Calculated properties

r2SCAN+rVV10 predicts that 197Au Mössbauer spectroscopy of Ag₃AuI₈ (C2/m, No. 12) has a nuclear quadrupole splitting of Au of 0.38 mm/s, an Au-site Vzz of 3.61 ×10²¹ V/m² and a (Vxx − Vyy)/Vzz at the Au site of 0.11. HSE06 with spin–orbit coupling gives holes in As₂Cu₃K₃ (R-3m, No. 166) a Seebeck coefficient S at T = 600 K and doping concentration 1e+18 cm⁻³ of 749 μV K⁻¹, a Seebeck coefficient S at T = 600 K and doping concentration 1e+19 cm⁻³ of 550 μV K⁻¹, a Seebeck coefficient S at T = 600 K and doping concentration 1e+20 cm⁻³ of 353 μV K⁻¹ and a Seebeck coefficient S at T = 600 K and doping concentration 1e+21 cm⁻³ of 163 μV K⁻¹. DFT-r2SCAN predicts that IrRhZr₂ (Cmcm, No. 63) has an Ir-site Vzz of 19.6 ×10²¹ V/m², a (Vxx − Vyy)/Vzz at the Ir site of 0.53, an Ir NQCC (absolute value) of 386 MHz and a highest zero-field quadrupole resonance frequency of the Ir nuclei of 202 MHz. DFT-r2SCAN gives MoPtSi (Pnma, No. 62) a (Vxx − Vyy)/Vzz at the Si site of 0.00. r2SCAN+rVV10 predicts that Ba2AgSi (R3m) has a total magnetic moment per atom of 0.00 μ_B/atom. r2SCAN with HSE06's shift gives amorphous Sb53Ge7Se27Te13 (remark: a learned potential made the glass; this method failed a lab check: Tauc gap, between like materials) a calculated Eg (Tauc) of 0.526 eV. r2SCAN+rVV10 with HSE06 band edges gives As_Se in Mg₂P₂Se₆ (R-3, No. 148) a donor level (+1/0) above Ev of 0.42 eV, a donor ionization energy (+1/0) of 2.59 eV, an acceptor ionization energy (0/−1) of 1.20 eV and an acceptor level (0/−1) below Ec of 1.81 eV. DFT-r2SCAN predicts that Al₂GeN₄Zn (I-42m, No. 121) (remark: signs depend on the cell's orientation) has an ionic contribution to the Pockels coefficient r41 of -0.57 pm/V and an ionic contribution to the Pockels coefficient r63 of -0.52 pm/V. HSE06 with spin–orbit coupling gives holes in GeNiS₃ (C2/m, No. 12) a Seebeck coefficient S at T = 300 K and doping concentration 1e+18 cm⁻³ of 594 μV K⁻¹, a Seebeck coefficient S at T = 300 K and doping concentration 1e+19 cm⁻³ of 396 μV K⁻¹, a Seebeck coefficient S at T = 300 K and doping concentration 1e+20 cm⁻³ of 204 μV K⁻¹ and a Seebeck coefficient S at T = 300 K and doping concentration 1e+21 cm⁻³ of 44 μV K⁻¹. r2SCAN+rVV10 gives Ba₈PdPt₃ (R-3m, No. 166) a lowest plasmon energy ħω_pl of 2.63 eV and an above-plasmon transparency window width of 0.00 eV. r2SCAN with spin–orbit coupling predicts that Fe₅GaZn₂ (I4/mmm, No. 139) has an orbital moment per Zn atom (M ∥ c) of -0.002 μ_B, an orbital moment per Ga atom (M ∥ c) of -0.003 μ_B, a Zn orbital magnetic moment (spin quantization axis along a) of -0.003 μ_B and a Ga orbital magnetic moment (spin quantization axis along a) of -0.001 μ_B. DFT-r2SCAN gives 197Au Mössbauer spectroscopy of AuC₂GaZr₄ (P-6m2, No. 187) a nuclear quadrupole splitting of Au of -2.87 mm/s, an Au-site Vzz of -27.1 ×10²¹ V/m² and a (Vxx − Vyy)/Vzz at the Au site of 0.00. DFT-r2SCAN predicts that 193Ir Mössbauer spectroscopy of IrLaPRhSn (P4/nmm, No. 129) has a nuclear quadrupole splitting of Ir of 0.38 mm/s, an Ir-site Vzz of 2.45 ×10²¹ V/m² and a (Vxx − Vyy)/Vzz at the Ir site of 0.00. DFT-r2SCAN gives Cu₂GeS₂Te₂Zn (C2, No. 5) a root mean square displacement (RMSD) of S along the crystallographic a axis at 298 K of 0.094 Å, a √⟨u_b²⟩ of S at 298 K of 0.096 Å and a root mean square atomic displacement (S, ∥ c, 298 K) of 0.096 Å. DFT-r2SCAN predicts that AuTi₅Zn₄ (Pmmm, No. 47) has a hull distance of 30 meV atom⁻¹, a density of states at the Fermi level of 0.51 per eV per atom and a band-structure Sommerfeld coefficient γ_band of 11.9 mJ/(mol K²). r2SCAN with HSE06 band edges predicts that N on O's site in Y3BiO3 (C2/m) (site 4i at 0.34 0 0.99, in the growth that favours it most) (remark: further charges may be stable; Its formation energy is below zero at every Fermi level, so either the crystal takes up this defect in bulk, or a competing phase that would limit it isn't listed) has an E_form (EF at midgap) of -0.51 eV. DFT-r2SCAN gives Ge₂Rh₄V (R-3m, No. 166) a Ge NQCC (absolute value) of 3.58 MHz and a highest zero-field quadrupole resonance frequency of the Ge nuclei of 0.596 MHz. r2SCAN with HSE06 band edges predicts that B_Si in open-framework Si (Si24) (Wyckoff position 8f (0, 0.03, 0.09), at the chemical potential limit most favorable to the defect) has a defect formation energy ΔHD,q (q = 0, EF = EV) of 1.34 eV and a defect formation energy ΔHD,q (q = -1, EF = EV) of 1.38 eV. DFT-r2SCAN predicts that NiS₄V₂ (C2/m, No. 12) has a mean-field transition temperature TMF of 512 K. r2SCAN+rVV10 gives Ba₅Sb₃ (P6₃/mcm, No. 193) a VB1–VB2 splitting in the spin channel of the VBM of 0.08 eV. r2SCAN+rVV10 gives the LiPd (10-11) (P-6m2)/YIr₂ (111) (Fd-3m) interface (remark: the work of separation missed its lab check) a contact potential difference V_CPD of -0.27 eV. r2SCAN with HSE06 band edges predicts that Gd_Zr in HfO₄Zr (P-1, No. 2) (remark: 4f levels left out) has an acceptor ionization energy (0/−1) of 0.77 eV and an acceptor level (0/−1) below Ec of 4.61 eV. r2SCAN with spin–orbit coupling gives Mn3Se2S4 (P3m1) a magnetocrystalline anisotropy constant of -0.073 MJ/m³ and an E_MAE of -0.026 meV per magnetic atom. r2SCAN+rVV10 predicts that 197Au Mössbauer spectroscopy of AuO₅Se₂ (C2/c, No. 15) has a nuclear quadrupole splitting of Au of 2.13 mm/s, an Au-site Vzz of 20.1 ×10²¹ V/m² and a (Vxx − Vyy)/Vzz at the Au site of 0.12.